Computed values

When the aqueous cleavage of the Ge-Si bond of GeF3-SiH3 (a cluster model of SiGe) by HF2⁻ (3 further explicit waters, etchant at 1 mol/L, associative path) is calculated with ωB97M-V/SMD//B3LYP-D4 (remark: this method missed its lab check; ωB97M-V's barriers for Ge and SiGe are far above those from measured etch rates), the Δ‡G at 25 °C (greatest increase from the reactants or any preceding local minimum) is 142.7 kJ/mol, the log10 of the reaction rate per bond in 1/s from the Eyring equation at 25 °C with 1 M etchant is -12.2 and the per-bond log_10(k_TST/L mol⁻¹ s⁻¹) at 25 °C in the dilute limit is -10.5.

We ran ωB97M-V/SMD//B3LYP-D4 on the aqueous cleavage of the Si-O bond of SiF3-OAs(OH)2 (a cluster model of arsenic-doped oxide) by H3PO4 (3 further explicit waters, etchant at 1 mol/L, associative path) (remark: this method missed its lab check) and found that its Δ‡G at 25 °C (greatest increase from the reactants or any preceding local minimum) is 45.2 kJ/mol, its log10 of the reaction rate per bond in 1/s from the Eyring equation at 25 °C with 1 M etchant is 4.9 and its per-bond log_10(k_TST/L mol⁻¹ s⁻¹) at 25 °C in the dilute limit is 4.9.

When the aqueous etch step in which the Si-O bond of the Ga-silicate cluster Si(OH)3-OGa(OH)2(H2O) is acid-hydrolyzed with H3O⁺ (extra explicit waters: 3, etchant: 1 M, mechanism: associative) is calculated with r2SCAN-D4/SMD//B3LYP-D4 (remark: this method missed its lab check; the metal has fewer neighbors than in many solids, so may react far more easily than its film; the metal may hold too few waters; forms with a further bridge, which can be much lower, were left out), the Δ‡G at 25 °C (greatest increase from the reactants or any preceding local minimum) is 64.2 kJ/mol and the log10 of the reaction rate per bond in 1/s from the Eyring equation at 25 °C with 1 M etchant is 1.5.

We ran LC-ωPBE-D3(BJ)/SMD//B3LYP-D4 on hydrolysis of Si(OSiH3)2F–OSiH3 (a cluster mimicking SiO2) at the Si–O bond promoted by H2SO4(aq) (3 additional explicit water molecules, 1 M preassociated etchant, associative pathway) (remark: this method missed its lab check) and found that its Δ‡G at 25 °C (greatest increase from the reactants or any preceding local minimum) is 68.8 kJ/mol and its log10 of the pseudo-first-order Eyring rate constant per bond in s⁻¹ at 25 °C and 1 mol/L preassociated etchant is 0.7.